Simulation summary

Crystal & Case & Functional & Remark & Core-level C 1s binding-energy shift (relative to C bonded to 3 H and O in gaseous SiMe(OMe)3) [eV] \\
\hline
α-cristobalite SiO2 (101) with silanol number αOH = 4.9 nm⁻² (single silanols) & C atom (in C3H9O2Si; bonded to 3 H and O; one of 2 alike) of the adsorbed product of the step O-H* + SiMe(OMe)3 → O-SiMe(OMe)2* + MeOH, surface concentration Γ = 0.61 nm⁻² & PBEsol ΔSCF on r²SCAN+rVV10 geometries & not checked against measurements; the product may have lower forms & 0.15 \\